Simulation summary

RbClF2 (P63/mmc)
functional: r2SCAN shifted to the HSE06 gap
long-wavelength refractive index: 1.48
optical permittivity ε_opt: 2.18
RI at 589 nm: 1.49
Δn(λ → ∞): 0.345
589 nm birefringence: 0.371
reciprocal dispersive power: 43

Fr2AgBiCl6 (Fm-3m)
functional: r2SCAN+rVV10 shifted to the HSE06 gap
long-wavelength refractive index: 2.00
optical permittivity ε_opt: 3.99
RI at 589 nm: 2.09
reciprocal dispersive power: 14
direct absorption onset at α = 1 μm⁻¹: 3.84 eV
calculated energy difference ΔE (absorption onset minus band gap): 1.06 eV

BaCuCmTe3 (Cmcm)
functional: r2SCAN+rVV10 shifted to the HSE06 gap
long-wavelength refractive index: 2.88
optical permittivity ε_opt: 8.31
RI at 589 nm: 3.32
Δn(λ → ∞): 0.125
589 nm birefringence: 0.279
direct absorption onset at α = 1 μm⁻¹: 1.62 eV

Li2ZrN2 (P-3m1)
functional: r2SCAN shifted to the HSE06 gap
long-wavelength refractive index: 2.53
optical permittivity ε_opt: 6.40
RI at 589 nm: 2.69
Δn(λ → ∞): 0.276
589 nm birefringence: 0.343
reciprocal dispersive power: 12

CsAlH (R-3m)
functional: r2SCAN+rVV10 shifted to the HSE06 gap
long-wavelength refractive index: 3.82
optical permittivity ε_opt: 14.6
RI at 589 nm: 2.63
Δn(λ → ∞): 1.804
589 nm birefringence: 0.107
direct absorption onset at α = 1 μm⁻¹: 0.42 eV

KGeICl2 (P21/m)
functional: r2SCAN+rVV10 shifted to the HSE06 gap
long-wavelength refractive index: 2.08
optical permittivity ε_opt: 4.31
RI at 589 nm: 2.25
Δn(λ → ∞): 0.558
589 nm birefringence: 0.868
direct absorption onset at α = 1 μm⁻¹: 3.01 eV

Ag3Cd2PuO6 (C2/m)
functional: r2SCAN shifted to the HSE06 gap
long-wavelength refractive index: 2.23
optical permittivity ε_opt: 4.98
RI at 589 nm: 2.36
Δn(λ → ∞): 0.014
589 nm birefringence: 0.024
direct absorption onset at α = 1 μm⁻¹: 2.69 eV

K2IrCuH6 (P-3m1)
functional: r2SCAN shifted to the HSE06 gap
long-wavelength refractive index: 1.90
optical permittivity ε_opt: 3.59
RI at 589 nm: 1.97
Δn(λ → ∞): 0.297
589 nm birefringence: 0.384
reciprocal dispersive power: 15

Cs3RbW2S8 (P-3m1)
functional: r2SCAN+rVV10 shifted to the HSE06 gap
long-wavelength refractive index: 2.11
optical permittivity ε_opt: 4.44
RI at 589 nm: 2.27
Δn(λ → ∞): 0.042
589 nm birefringence: 0.044
reciprocal dispersive power: 7.8

BaSr3Sb2O (I4mm)
functional: r2SCAN+rVV10 shifted to the HSE06 gap
long-wavelength refractive index: 2.73
optical permittivity ε_opt: 7.43
RI at 589 nm: 3.13
Δn(λ → ∞): 0.084
589 nm birefringence: 0.005
direct absorption onset at α = 1 μm⁻¹: 1.37 eV

Cs3Na2CuAs2 (P63/mmc)
functional: r2SCAN+rVV10 shifted to the HSE06 gap
long-wavelength refractive index: 2.57
optical permittivity ε_opt: 6.59
RI at 589 nm: 3.13
Δn(λ → ∞): 0.244
589 nm birefringence: 0.882
direct absorption onset at α = 1 μm⁻¹: 1.63 eV

Sr2Mg3F10 (C2/m)
functional: r2SCAN shifted to the HSE06 gap
long-wavelength refractive index: 1.44
optical permittivity ε_opt: 2.08
RI at 589 nm: 1.45
Δn(λ → ∞): 0.006
589 nm birefringence: 0.007
reciprocal dispersive power: 110

wurtz-kesterite Li2ZnSnS4
functional: r2SCAN shifted to the HSE06 gap
long-wavelength refractive index: 2.18
optical permittivity ε_opt: 4.73
RI at 589 nm: 2.27
Δn(λ → ∞): 0.022
589 nm birefringence: 0.028
reciprocal dispersive power: 16

AgNi(CO3)2 (C2/c)
functional: r2SCAN+U shifted to the HSE06 gap
long-wavelength refractive index: 2.24
optical permittivity ε_opt: 5.01
RI at 589 nm: 2.25
Δn(λ → ∞): 0.657
589 nm birefringence: 1.041
direct absorption onset at α = 1 μm⁻¹: 1.83 eV

Na2MnGaS4 (I-4)
functional: r2SCAN shifted to the HSE06 gap
long-wavelength refractive index: 2.37
optical permittivity ε_opt: 5.64
RI at 589 nm: 2.55
Δn(λ → ∞): 0.273
589 nm birefringence: 0.420
direct absorption onset at α = 1 μm⁻¹: 1.88 eV

HgPoCl (C2/m)
functional: r2SCAN shifted to the HSE06 gap+SOC
long-wavelength refractive index: 3.46
optical permittivity ε_opt: 12.0
RI at 589 nm: 2.91
Δn(λ → ∞): 2.044
589 nm birefringence: 1.024
direct absorption onset at α = 1 μm⁻¹: 0.83 eV

AgFe2Cl6 (C2)
functional: r2SCAN+U+rVV10 shifted to the HSE06 gap
long-wavelength refractive index: 1.95
optical permittivity ε_opt: 3.80
RI at 589 nm: 2.17
Δn(λ → ∞): 0.146
589 nm birefringence: 0.411
direct absorption onset at α = 1 μm⁻¹: 2.03 eV

C17H15ClO5 (P-1)
functional: r2SCAN+rVV10 shifted to the HSE06 gap
long-wavelength refractive index: 1.79
optical permittivity ε_opt: 3.19
RI at 589 nm: 1.84
Δn(λ → ∞): 0.377
589 nm birefringence: 0.449
reciprocal dispersive power: 17

SrSnBr4 (C2/m)
functional: r2SCAN+rVV10 shifted to the HSE06 gap
long-wavelength refractive index: 2.03
optical permittivity ε_opt: 4.11
RI at 589 nm: 2.12
Δn(λ → ∞): 0.087
589 nm birefringence: 0.098
reciprocal dispersive power: 15

Na2Hg3S4 (Pbca)
functional: r2SCAN shifted to the HSE06 gap
long-wavelength refractive index: 2.43
optical permittivity ε_opt: 5.90
RI at 589 nm: 2.68
Δn(λ → ∞): 0.232
589 nm birefringence: 0.313
direct absorption onset at α = 1 μm⁻¹: 2.27 eV

C12H24MnN10O8 (P-1)
functional: r2SCAN+rVV10 shifted to the HSE06 gap
long-wavelength refractive index: 1.65
optical permittivity ε_opt: 2.74
RI at 589 nm: 1.68
Δn(λ → ∞): 0.329
589 nm birefringence: 0.361
reciprocal dispersive power: 33

SrBi7Ti6O24 (P1)
functional: r2SCAN shifted to the HSE06 gap
long-wavelength refractive index: 2.49
optical permittivity ε_opt: 6.22
RI at 589 nm: 2.64
Δn(λ → ∞): 0.130
589 nm birefringence: 0.215
direct absorption onset at α = 1 μm⁻¹: 1.29 eV

K2TeO3 (P-3)
functional: r2SCAN shifted to the HSE06 gap
long-wavelength refractive index: 1.72
optical permittivity ε_opt: 2.95
RI at 589 nm: 1.75
Δn(λ → ∞): 0.098
589 nm birefringence: 0.110
reciprocal dispersive power: 30

ordered Rb0.5Li0.5YO2 (Cmcm)
functional: r2SCAN shifted to the HSE06 gap
long-wavelength refractive index: 1.83
optical permittivity ε_opt: 3.36
RI at 589 nm: 1.86
Δn(λ → ∞): 0.028
589 nm birefringence: 0.031
reciprocal dispersive power: 44

zincblende LaN
functional: r2SCAN shifted to the HSE06 gap
long-wavelength refractive index: 2.61
optical permittivity ε_opt: 6.81
RI at 589 nm: 2.84
direct absorption onset at α = 1 μm⁻¹: 3.20 eV
calculated energy difference ΔE (absorption onset minus band gap): 1.03 eV
direct absorption onset at α = 10 μm⁻¹: 3.27 eV

Ga2SbOCl7 (P21/m)
functional: r2SCAN+rVV10 shifted to the HSE06 gap
long-wavelength refractive index: 1.81
optical permittivity ε_opt: 3.29
RI at 589 nm: 1.85
Δn(λ → ∞): 0.035
589 nm birefringence: 0.040
reciprocal dispersive power: 28

K4In2Si8O21 (P21/c)
functional: r2SCAN shifted to the HSE06 gap
long-wavelength refractive index: 1.56
optical permittivity ε_opt: 2.43
RI at 589 nm: 1.57
Δn(λ → ∞): 0.013
589 nm birefringence: 0.015
reciprocal dispersive power: 68

InTiF4 (C2/c)
functional: r2SCAN+U shifted to the HSE06 gap
long-wavelength refractive index: 1.81
optical permittivity ε_opt: 3.27
RI at 589 nm: 1.87
Δn(λ → ∞): 0.107
589 nm birefringence: 0.151
reciprocal dispersive power: 17

Ba3CoSn2O9 (P-3m1)
functional: r2SCAN+U shifted to the HSE06 gap
long-wavelength refractive index: 2.45
optical permittivity ε_opt: 5.99
RI at 589 nm: 2.79
Δn(λ → ∞): 0.059
589 nm birefringence: 0.996
direct absorption onset at α = 1 μm⁻¹: 1.73 eV

FrLa2F7 (Cmmm)
functional: r2SCAN shifted to the HSE06 gap
long-wavelength refractive index: 1.49
optical permittivity ε_opt: 2.23
RI at 589 nm: 1.50
Δn(λ → ∞): 0.013
589 nm birefringence: 0.013
reciprocal dispersive power: 80

K3PbMg2Cl9 (P-3m1)
functional: r2SCAN shifted to the HSE06 gap+SOC
long-wavelength refractive index: 1.73
optical permittivity ε_opt: 2.98
RI at 589 nm: 1.76
Δn(λ → ∞): 0.039
589 nm birefringence: 0.044
reciprocal dispersive power: 28

Tl4Pm3BiS8 (R-3m)
functional: r2SCAN+rVV10 shifted to the HSE06 gap
long-wavelength refractive index: 2.80
optical permittivity ε_opt: 7.82
RI at 589 nm: 3.11
Δn(λ → ∞): 0.028
589 nm birefringence: 0.030
direct absorption onset at α = 1 μm⁻¹: 2.49 eV